Computed values

* SiHF(ads) → SiF(ads) + H(ads) on the Mo(321) surface: r2SCAN+rVV10//rev-vdW-DF2 (remark: not checked against measurements) reaction energy (each species adsorbed separately) -0.51 eV
* reaction SiI* → I* + Si* on Si-terminated TiSi(210) (axes b < c < a): r2SCAN+rVV10//rev-vdW-DF2 (remark: not checked against measurements) reaction energy (each species adsorbed separately) -0.27 eV
* Si0.5Ge0.5(100)-(2×1), with one F on each dimer atom, etch step (*Ge)SiF3 + H(g) → *Ge• + SiHF3(g) (H• breaking the last Si-Ge back bond, from the Si side; once the site has reacted with 2 F2), at a site where one Si atom starts bonded to F at 1.56, F at 1.59, F at 1.59, Ge at 2.36 Å, 1.22 nm² cell: rev-vdW-DF2//r2SCAN+rVV10 (remark: not checked against measurements; its electronic state is in doubt; one random arrangement of the alloy) reaction energy (from the separated reactants to the adsorbed products, before desorption) -2.36 eV, desorption energy of the gaseous product 0.46 eV
* cyclo[CCHCHCHCHCH](ads) + O(ads) → cyclo[CCCHCHCHCH](ads) + OH(ads) on Rh(111): RPBE//rev-vdW-DF2 (remark: not checked against measurements) reaction energy (each species adsorbed separately) 0.18 eV
* dissociation step *CH₃CH → *CH₃ + *CH on the (0001) facet of Ru: RPBE//rev-vdW-DF2 (remark: not checked against measurements) reaction energy (each species adsorbed separately) -0.27 eV
* the reaction SiCl2SiCl3* → SiCl3* + SiCl2* on Si-terminated IrSi(011) (axes b < a < c): RPBE//rev-vdW-DF2 (remark: not checked against measurements) reaction energy (each species adsorbed separately) -1.30 eV
* a-HfO₂ slab with 6.7 surface OH per nm², reaction [C2F3O2]* + Hf(NMe2)4 → NMe2* + [C2F3O2]Hf(NMe2)3* (Hf(NMe2)4 = tetrakis(dimethylamido)hafnium) at a full inhibitor layer of CF3COOH (bound by CF3COOH + OH* → C2O2F3* + H2O; 4.2 per nm²), less one molecule per cell,, slab cell with a surface area of 1.19 nm²: ωB97M-V//r2SCAN+rVV10 (remark: not checked against measurements; in the adsorbed product the ligand only bridges to the surface; one patch of a glass that a learned potential made) reaction energy (from the separated reactants to the adsorbed products) -0.85 eV
* Ir(111) with its terrace covered by 1.0 F per nm², etch step *IrF4 + *F → IrF5(g) (the Ir is an adatom, and takes F from the terrace), A = 1.02 nm² per surface cell: r2SCAN+rVV10 (remark: not checked against measurements; other bonds change too) reaction energy (to the adsorbed products, before desorption) 0.28 eV
* otherwise H-covered Si(001)-2×1 with rebonded SB steps, reaction SiHCl(g) → SiHCl* (addition to dangling bonds; the Si atom bridges the two sites) at two neighbouring rebonded atoms at a step's foot (bare Si and bare Si), 4.73 nm² cell: r2SCAN+rVV10 (remark: not checked against measurements) reaction energy (from the separated reactants to the product) -3.76 eV
* the reaction cyclo[CH2CH2CH2CH2CH2]* → cyclo[CH2CH2CH2CH2CH]* + H* on Co(0001): RPBE//rev-vdW-DF2 (remark: not checked against measurements) reaction energy (each species adsorbed separately) 0.64 eV
* MoO₂(HBr)(NH₂)Br* dissociation to MoO₂(NH₂)Br* + HBr* on β-Mo₂N(001) (Mo/N termination): optB88-vdW//rev-vdW-DF2 (remark: this method puts whole depositions too far uphill) reaction energy (each species adsorbed separately) -0.24 eV
* BN* → B* + N* on Al/Ni-terminated NiAl(110): RPBE//rev-vdW-DF2 (remark: not checked against measurements) reaction energy (each species adsorbed separately) 0.83 eV
* silicon-rich amorphous SiN:H containing 13 at.% hydrogen (modeled as Si₅₂N₅₆H₁₆), reaction Si-H + H2O → Si-OH + H2 of one molecule with one Si-H bond, cleavage of one typical 1.48 Å bond between the attacked Si (bonded to 1 H, 3 N) and H (bonded to 1 Si): r2SCAN on r2SCAN+rVV10 geometries (remark: the same calculation in r2SCAN+rVV10 missed its lab check on reaction energies; the glass is a bond-switching model) reaction energy (from the free gas and the empty glass, with the by-product removed to the gas, negative if favourable) -1.13 eV
* reaction TiCpCl3* + Al(CH3)3* → Al(CH3)3Cl* + TiCpCl2* on Al-terminated γ-TiAl(110): optB88-vdW//rev-vdW-DF2 (remark: this method puts whole depositions too far uphill) reaction energy (each species adsorbed separately) -0.64 eV
* Si₄₀O₄₀N₁₈C₁₀H₁₄ model of amorphous SiOCN with 11 at.% hydrogen, reaction Si-N + H2O → Si-OH + H-N of one molecule with one Si-N bond, one representative 1.73 Å bond forming Si–N–Si angles of 116° and 118°, with 2 O, 1 N and 1 C ligands on the attacked Si and 3 Si on the leaving N: rev-vdW-DF2 on r2SCAN+rVV10 geometries (remark: the same calculation in r2SCAN+rVV10 missed its lab check on reaction energies; the glass is a bond-switching model; the attacked bond doesn't fully break) reaction energy (from the free gas and the empty glass, negative if favourable) 0.94 eV
* CH₃Cl* → CH₃* + Cl* on the Ni/Si-terminated NiSi(010) surface (lattice parameters b < a < c): optB88-vdW//rev-vdW-DF2 (remark: not checked against measurements) reaction energy (each species adsorbed separately) -2.04 eV
* O-covered TiN(111) (1 ML O in the sites the next N layer would occupy), 1/3 of the O carrying H, reaction O-H* + MoOF4 → O-MoOF3* + HF, slab cell with a surface area of 0.93 nm²: r2SCAN+rVV10 (remark: not checked against measurements) reaction energy (from the separated reactants to the adsorbed products) -1.40 eV, reaction energy (from the separated reactants to the separated products) -0.84 eV, desorption energy of the gaseous product 0.56 eV
* the reaction SiH2F* → SiH2* + F* on W(110): optB88-vdW//rev-vdW-DF2 (remark: not checked against measurements) reaction energy (each species adsorbed separately) 0.23 eV
* otherwise clean Si(001)-2×1 with one As atom in the nearest like top site not bonded to the site, reaction H* + H* → H2(g) (recombinative desorption) at neighbouring atoms of two dimers in one row (Si-H and Si-H), lateral cell area of 2.36 nm²: rev-vdW-DF2//r2SCAN+rVV10 (remark: not checked against measurements; a bare dimer is flat rather than buckled in some state) reaction energy (to the separated products) 1.60 eV, reaction energy (to the adsorbed products, before desorption) 1.98 eV
* reaction Al(N(CH3)2)(Cp)* → Al(Cp)* + N(CH3)2* on Al-terminated RuAl(100): optB88-vdW//rev-vdW-DF2 (remark: this method puts whole depositions too far uphill) reaction energy (each species adsorbed separately) 0.86 eV
* the reaction AlF2I* → AlF2* + I* on Al/Ir-terminated IrAl(110): optB88-vdW//rev-vdW-DF2 (remark: this method puts whole depositions too far uphill; a pose with a barely broken bond is lower) reaction energy (each species adsorbed separately) -0.32 eV
* dissociation of adsorbed Al(N(CH₃)₂)Br₂ into adsorbed Al(N(CH₃)₂)Br and Br on Al/Sc-terminated Al₃Sc(111): optB88-vdW//rev-vdW-DF2 (remark: this method puts whole depositions too far uphill) reaction energy (each species adsorbed separately) -0.15 eV
* reaction Ta((CH3)3CN)* → TaN* + CH3C(CH3)CH3* on N-terminated ε-TaN(10-11): rev-vdW-DF2 (remark: this method puts whole depositions too far uphill) reaction energy (each species adsorbed separately) -0.71 eV
* SiH₂I(a) → SiH₂(a) + I(a) step on the C49-TiSi₂(021) slab terminated by Si (bulk cell with a < c < b): rev-vdW-DF2 (remark: not checked against measurements) reaction energy (each species adsorbed separately) -0.51 eV
* scission of SiI₂CH₃* into SiICH₃* and I* on the (011) face of PtSi terminated by Si (axes b < a < c): RPBE//rev-vdW-DF2 (remark: not checked against measurements) reaction energy (each species adsorbed separately) -0.24 eV
* SiHCH₃(ads) → SiCH₃(ads) + H(ads) on Si-terminated tetragonal WSi₂(112): RPBE//rev-vdW-DF2 (remark: not checked against measurements) reaction energy (each species adsorbed separately) -0.31 eV
* loss of one Cl atom from adsorbed AlHCl to the surface, forming AlH* and Cl*, on Al-terminated Al₃Ti(110): rev-vdW-DF2 (remark: this method puts whole depositions too far uphill) reaction energy (each species adsorbed separately) 0.30 eV
* loss of one Cl atom from adsorbed SiCl₃OH to the surface, forming SiCl₂OH* and Cl*, on Si-terminated Mo₃Si(110): r2SCAN+rVV10//rev-vdW-DF2 (remark: not checked against measurements) reaction energy (each species adsorbed separately) -0.72 eV
* loss of one H atom from adsorbed CH₃OH to the surface, forming CH₂OH* and H*, on Si-terminated NiSi₂(111): RPBE//rev-vdW-DF2 (remark: not checked against measurements) reaction energy (each species adsorbed separately) -0.16 eV
* amorphous SiO₂ with an areal OH density of 4.1 groups/nm², reaction O-H* + (O)2InMe* → (O)3In* + CH4 (later ligand exchange; following O-H* + InMe3 → O-InMe2* + CH4 and then O-H* + O-InMe2* → (O)2InMe* + CH4; the grafted In is bonded to two O of the surface), lateral cell area of 1.45 nm²: ωB97M-V//r2SCAN+rVV10 (remark: not checked against measurements; may be largely strain; one patch of a glass that a learned potential made) reaction energy (to the separated products) 0.46 eV
* clean (101̄0) face of AlN, reaction H2O(g) → OH* + H* (dissociative adsorption; OH goes to the Al atom and H to the N atom) at two top atoms that surface each other across a trough (bare Al and bare N), lateral cell area of 1.23 nm²: rev-vdW-DF2//r2SCAN+rVV10 (remark: not checked against measurements) reaction energy (from the separated reactants to the product) -2.66 eV
* dissociation step *CH₃CH → *CH₃ + *CH on the (111) facet of Cu: optB88-vdW//rev-vdW-DF2 (remark: not checked against measurements) reaction energy (each species adsorbed separately) 0.83 eV